compound	symmetry	system	method	remark	result
aqueous [Ge(OH)5]⁻	-	trigonal bipyramidal, singlet	B3LYP-D4/C-PCM with 12 explicit outer waters	-	average germanium–hydroxide bond distance 1.854 Å; average number of H-bonds donated to outer-shell waters 4.3; average hydrogen-bond number ⟨NHB⟩ (donor: outer waters, acceptor: solute) 6.3
bare (0001) β-Si3N4	-	surface N atom (bonded to 2 Si, and to C of the adsorbate; 0.3 Å below the adsorbate-free surface's top heavy atom; one of 2 alike) beside reacted acetylacetone (enol) (split into C5H7O2 (on N and Si) and H (on N)), coverage 0.67 per nm²	r²SCAN+rVV10	the surface is metastable, as it has a lower form; other products may be lower	min. N-Si bond distance 1.70 Å; d_max(N–Si) 1.71 Å; r(N_surf–C_ads) 1.49 Å
pair of neutral Sr and Cd atoms in vacuum	-	lowest electronic state found, relative to the separate atoms	scalar-relativistic CCSD(T)	not checked against measurements; less sure, as one determinant describes the pair poorly	interaction energy at a separation of 1.6 Å 22.77 eV
c-elemental silicon	-	substitutional C dopant adjacent to a monovacancy (C(Si)–v(Si)), charge +1, spin 1/2, about C3v symmetry, nucleus: Si with 3 Si at 2.34 to 2.37 Å, 4.34 Å from the atom with the most spin, mean of 3 alike	DD-PBE0 on HSE06 geometries	sensitive to the k-mesh	site spin magnetisation (Voronoi-cell integration) 0.011 electrons
gas-phase reaction ZrCp2F2 → ZrCp2F + F	-	-	ωB97M-V//PBE0-D3(BJ)	not checked against measurements	bond dissociation enthalpy at 298 K 578.2 kJ/mol; ΔrG (298 K, 1 bar) 532 kJ/mol; ΔrG (500 K, 1 bar) 501 kJ/mol; ΔrG (700 K, 1 bar) 470 kJ/mol
an isolated pair of neutral Sn and Re atoms	-	lowest electronic state found	scalar-relativistic r²SCAN	-	energy of the highest occupied orbital at an internuclear distance of 1.5 Å -4.66 eV; energy of the highest occupied orbital at an internuclear distance of 1.6 Å -4.36 eV; energy of the highest occupied orbital at an internuclear distance of 1.8 Å -4.51 eV; energy of the highest occupied orbital at an internuclear distance of 2 Å -4.78 eV; energy of the highest occupied orbital at an internuclear distance of 2.2 Å -5.04 eV; energy of the highest occupied orbital at an internuclear distance of 2.4 Å -4.93 eV
wurtzite ZnO	P63mc	Cu on Zn's site next to F on O's site, charge +1, spin 1/2, about Cs symmetry, nucleus: F with 3 Zn at 2.10 to 2.12 Å, part of the defect, 2.48 Å from the atom with the most spin	HSE06	in a test radical the isotropic part was over 25% off the all-electron value	isotropic part of the fluorine-19 hyperfine coupling -14.2 MHz; anisotropic hf coupling A_aniso of ¹⁹F (A∥ = A_iso + 2A_aniso) 2.98 MHz
rock-salt TiN	Fm-3m	P migration by the vacancy mechanism, path: the lowest for long-range travel, on N's site, paired with a vacancy of N	RPBE	a rival form or path lies close; not checked against measurements	migration volume ΔVm = ∂Em/∂P 7.0 Å3; minimum ∂Em/∂ε_biax over orientations, (001) plane, tensile strain positive -256 meV/%; strain derivative of the migration barrier for biaxial strain in the (001) plane (tensile positive), maximum over orientations -139 meV/%; minimum strain derivative of the migration barrier over orientations, uniaxial stress along [100] (tensile strain positive) -104 meV/%; highest change in migration barrier per unit tensile strain over all orientations, uniaxial stress along [100] -9 meV/%
gas-phase reaction Ta(NEt)(NEtMe)3 → Ta(NEt)(NEtMe)2 + NEtMe	-	-	PBE0-D3(BJ)	-	interatomic distance from tantalum to the nitrogen atom of the leaving ligand in the reactant 1.997 Å; cumulative Wiberg-Mayer bond order of the leaving ligand to the remaining fragment 0.92; relaxed bond stiffness (inverse compliance) of the bond being cleaved 332 N/m; Bader fragment charge of the leaving ligand before dissociation -0.55 e; electronic dissociation energy to unrelaxed fragments 409 kJ/mol
reaction WH2Cp2* + O* → WH2(cyclo[CCHCHCHCH])(Cp)* + OH* on W(110)	-	-	r²SCAN+rVV10//rev-vdW-DF2	this method puts whole depositions too far uphill	surface reaction energy ΔE, each adsorbate in its own cell 0.50 eV
gaseous RuCl3(NH2)⁻	-	anion of: amidotrichlororuthenium	ωB97M-V//ωB97X-D3(BJ)	a ground state's spin is unsure	ground state multiplicity M 4
amorphous SiO2 with 4.1 OH per nm²	-	N atom (in C4H12N2Sn; bonded to 2 C and Sn) of the adsorbed product of the step O-H* + O-Sn(NMe2)3* → (O)2Sn(NMe2)2* + HNMe2 (earlier: Sn(NMe2)4 binds at O-H and loses NMe2 as HNMe2), coverage 0.69 per nm²	PBEsol ΔSCF on r²SCAN+rVV10 geometries	its lab check passed, but had no case like this; one small patch, and a learned potential made the glass; the surface is metastable, as it has a lower form; the product may have lower forms	N 1s XPS binding energy referred to the vacuum level of the surface before adsorption and calibrated to a single measured peak 404.45 eV
La,Ti-codoped polar orthorhombic (Pca2_1) Hf0.5Zr0.5O2 with La on 6.25% and Ti on 3.12% of the cation sites and compensating vacancies on 1.56% of the O sites	-	stress-free, one quasi-random Zr15Hf14La2TiO63 cell, uniform polarization reversal with oxygen crossing the cation planes, through Pbcm	r2SCAN	not checked against measurements	polarization switching barrier 142.3 meV per formula unit; E_reversed − E_initial (dopants fixed in place) 7.2 meV per formula unit; spontaneous polarization Ps (half the switched charge along c) 68.1 μC/cm2
the reaction Ru(PhEt)(chd)* → Ru(cyclo[CH2CHCHCHCHCH])(PhEt)* + H* on Ru(0001)	-	PhEt: ethylbenzene, chd: 1,3-cyclohexadiene	optB88-vdW//rev-vdW-DF2	this method puts whole depositions too far uphill	surface reaction energy ΔE, each adsorbate in its own cell -1.96 eV
gas-phase formation of Al(HCOO)(CH3)2 and H2 from AlH(CH3)2 and HCOOH by protonolysis	-	-	PBE0-D3(BJ)//ωB97X-D3(BJ)	the same calculation in ωB97M-V missed its lab check on activation energies; part of the path wasn't followed, so the barrier may be higher	298 K activation enthalpy for the singlet channel measured from the separated-reactant asymptote -117.3 kJ/mol
4H-SiC	P63mc	interstitial Ta, in its lowest form at each charge	r2SCAN	not checked against measurements	lowest eigenvalue of the elastic dipole tensor in charge state +3, with the Fermi level at the VBM (positive for lattice expansion) 24.6 eV; intermediate principal value of the force dipole tensor (elastic dipole, positive for dilation of the crystal) in the +3 charge state, EF at the valence band top 27.1 eV; highest principal component of the elastic dipole tensor, P_max (charge state +3, Fermi level at the valence band maximum, positive for expansion of the host) 28.0 eV
clean Si(001)-2x1, one As in the nearest non-bonded like site of the top layer	-	reaction GeH4(g) → GeH3* + H* (dissociative adsorption) at the two atoms of one dimer (bare Si and bare Si), 2.36 nm² cell	RPBE//r²SCAN+rVV10	r2SCAN+rVV10 missed its lab check on barriers	Ea from the adsorbed state 0.35 eV; transition state energy with respect to the isolated reactants 0.34 eV; activation energy for the back reaction 2.20 eV
aqueous cleavage of the As-O bond of As(OH)2-OAs(OH)2 (a cluster model of the native oxide of a III-V compound of As) by HF with H3O⁺	-	3 further explicit waters, etchant at 1 mol/L, its parts already together, direct path with no adduct	LC-ωPBE-D3(BJ)/SMD//B3LYP-D4	this method missed its lab check; the change with temperature is unreliable	log10 of the Eyring rate constant per bond (s⁻¹) at 80 °C and 1 M preassociated etchant 2.8
BN	F-43m	C on N's site, charge -1	HSE06	-	isotropic on-site force constant of C 46.8 eV/Å²
gas-phase reaction Ti(NH2)4 → Ti(NH2)3 + NH2	-	-	a collision-limit estimate on r²SCAN-D4//PBE0-D3(BJ)	not checked against measurements	log10 of the upper-bound first-order rate constant (s⁻¹) in the high-pressure limit at 200 °C -20.9; log10 of the upper-bound first-order rate constant (s⁻¹) in the high-pressure limit at 300 °C -14.1; log10 of the upper-bound first-order rate constant (s⁻¹) in the high-pressure limit at 400 °C -9.3
amorphous In-Zn mixed oxide with a molar In-to-Zn ratio of 2:1	-	In atom (with a share of the trapped electrons; neighbours O at 2.21, 2.21, 2.26, 2.30 and 2.37 Å; nearest metal In at 3.22 Å; 1.79 Å from the defect) at an O vacancy (charge 0; the missing O was bonded to 3 In; nearest metals In at 1.7 Å, In at 1.8 Å, In at 2.8 Å, In at 3.3 Å and In at 3.7 Å)	HSE06 on r²SCAN geometries	such values missed their lab check, which had only other elements; a learned potential made the glass	QCC C_Q for In-115 143 MHz; quadrupolar asymmetry parameter ηQ 0.68
bare Mo(110)	-	MoO2Cl2 adsorbed on a full inhibitor layer of pyrrole (bound by pyrrole → C4H4N* + ½ H2; 4.6 per nm²), less one molecule per cell,, 1.54 nm² cell	r²SCAN+rVV10	not checked against measurements; the inhibitors move aside, over an unknown barrier	E_ads of the molecule (negative = bound) -4.52 eV
amorphous In-Ga-Zn oxide (In:Ga:Zn = 1:3:2)	-	O atom (bonded to 1 Ga and 3 Zn; to 1 Ga and 2 Zn without the defect; 3.81 Å from the defect) at an O vacancy holding one H (charge +1; as H on metal; the missing O was bonded to 1 Ga and 3 Zn; nearest metals Ga at 1.7 Å, Zn at 2.1 Å, Zn at 2.1 Å, Zn at 2.3 Å and Ga at 3.0 Å)	r2SCAN	not checked against measurements; a learned potential made the glass; without the cell's charged background, about 0.2 eV higher per unit of positive charge; with the core hole its sign may differ	initial-state O 1s core-level binding energy shift relative to the O average in the defect-free film -0.10 eV; O 1s binding energy shift in the initial-state approximation, relative to the same atom without the defect 0.19 eV
dissociation of adsorbed CH3CH2CH2 into adsorbed CH3CHCH2 and H on Ir(211)	-	-	optB88-vdW//rev-vdW-DF2	the same calculation in rev-vdW-DF2 missed its lab check	forward activation barrier from the adsorbed reactant 0.33 eV